According to MACE-MPA-0 (machine-learned potential), selenium on the carbon site (Se$_{\mathrm{C}}$) in AlC$_2$V$_4$ (Cmcm) (1 out of 12) has a substitution energy E$_{sub}$ of 1.97 eV. According to DFT (PBEsol), boron on the nitrogen site (B$_{\mathrm{N}}$) (site 2 of 3) in N$_5$Ti$_2$W$_3$ (P$\bar{6}$m2) (1 out of 20) has a substitution energy E$_{sub}$ of 1.88 eV. At the hybrid DFT (HSE06) level, copper on the beryllium site (Cu$_{\mathrm{Be}}$) in BeF$_4$Sr (P2$_1$/c) (1 out of 8) shows a substitution energy E$_{sub}$ of 5.72 eV. According to DFT (r2SCAN), tin on the molybdenum site (Sn$_{\mathrm{Mo}}$) in A15 GeMo$_3$ (1 out of 24) has a substitution energy E$_{sub}$ of 2.98 eV. According to r2SCAN+rVV10, gold on the copper site (Au$_{\mathrm{Cu}}$) (4-fold site) in As$_4$Ca$_2$Cu$_3$Mg (P$\bar{4}$m2) (1 out of 12) (remark: doubtful: it includes the strain energy of another functional's geometry) has a substitution energy E$_{sub}$ of -0.14 eV. At the hybrid DFT (HSE06) level, In substituting for B (site 3 of 3) in AlB6N7 (C2) (1 in 24) (remark: doubtful: it includes the strain energy of another functional's geometry) shows a substitution energy E$_{sub}$ of 7.63 eV. At the DFT (r2SCAN) level, Sn substituting for Si in Li4Pt3Si (R32) (1 in 4) shows a substitution energy E$_{sub}$ of 1.47 eV. According to r2SCAN+SOC, tantalum on the titanium site (Ta$_{\mathrm{Ti}}$) (14-fold site) in ordered TiNiCuIn$_{0.5}$Al$_{0.5}$ (P$\bar{4}$m2) (1 out of 8) (remark: doubtful: it includes the strain energy of another functional's geometry) has a substitution energy E$_{sub}$ of 0.75 eV. According to MACE-MPA-0 (machine-learned potential), nitrogen on the oxygen site (N$_{\mathrm{O}}$) (site 1 of 3) in AsFHfO$_4$ (C2/m) (1 out of 16) has a substitution energy E$_{sub}$ of 4.17 eV. At the SevenNet-0 (machine-learned potential) level, Co substituting for Mn in CrMn2Si (Fm-3m) (1 in 16) shows a substitution energy E$_{sub}$ of 0.03 eV. At the HSE06+D3(BJ) level, Sn substituting for Pt in PtTe (R-3m) (1 in 14) shows a substitution energy E$_{sub}$ of 0.82 eV. According to optPBE-vdW, silicon on the beryllium site (Si$_{\mathrm{Be}}$) in B3 BeS (1 out of 27) has a substitution energy E$_{sub}$ of 4.84 eV. According to hybrid DFT (HSE06), lithium on the vanadium site (Li$_{\mathrm{V}}$) (12-fold site) in B$_2$V$_3$ (P4/mbm) (1 out of 18) (remark: doubtful: it includes the strain energy of another functional's geometry) has a substitution energy E$_{sub}$ of 2.60 eV. According to r2SCAN+rVV10, silicon on the arsenic site (Si$_{\mathrm{As}}$) in AsGa$_6$N$_2$P$_3$ (P3m1) (1 out of 4) has a substitution energy E$_{sub}$ of 1.13 eV. According to hybrid DFT (HSE06), nickel on the silicon site (Ni$_{\mathrm{Si}}$) in Al$_3$Fe$_2$Si (Fd$\bar{3}$m) (1 out of 4) has a substitution energy E$_{sub}$ of 1.73 eV. According to DFT (PBEsol), gallium on the zinc site (Ga$_{\mathrm{Zn}}$) (5-fold site) in Ca$_3$Cu$_3$Zn$_8$ (C2/m) (1 out of 16) has a substitution energy E$_{sub}$ of -0.36 eV. At the HSE06+D3(BJ) level, antimony on the tungsten site (Sb$_{\mathrm{W}}$) (site 1 of 3) in S$_5$Se$_3$TaW$_3$ (P3m1) (1 out of 9) shows a substitution energy E$_{sub}$ of 5.09 eV. At the DFT (r2SCAN) level, cadmium on the yttrium site (Cd$_{\mathrm{Y}}$) in BaF$_5$Y (C2/c) (1 out of 4) shows a substitution energy E$_{sub}$ of 11.16 eV. At the DFT (r2SCAN) level, rhenium on the niobium site (Re$_{\mathrm{Nb}}$) in orthorhombic perovskite KNbO$_3$ (1 out of 6) (remark: doubtful) shows a substitution energy E$_{sub}$ of 4.92 eV. At the WC level, gold on the copper site (Au$_{\mathrm{Cu}}$) (site 1 of 4) in Cu$_4$Pt$_5$ (P1) (1 out of 16) (remark: doubtful: it includes the strain energy of another functional's geometry) shows a substitution energy E$_{sub}$ of 0.41 eV. According to DFT (r2SCAN), Au substituting for Al (site 1 of 3) in MnAl6 (Cmcm) (1 in 24) has a substitution energy E$_{sub}$ of -0.01 eV. At the AM05 level, Pb substituting for Sn (site 5 of 5) in Sn5Ge8C (Cm) (1 in 15) (remark: doubtful: it includes the strain energy of another functional's geometry) shows a substitution energy E$_{sub}$ of 0.68 eV. According to DFT (PBEsol), lutetium on the scandium site (Lu$_{\mathrm{Sc}}$) in ScSi$_2$ (C2/c) (1 out of 16) has a substitution energy E$_{sub}$ of 0.21 eV. At the DFT (PBEsol) level, molybdenum on the bismuth site (Mo$_{\mathrm{Bi}}$) in BiPd$_2$Te$_3$ (P$\bar{3}$m1) (1 out of 6) shows a substitution energy E$_{sub}$ of 3.09 eV.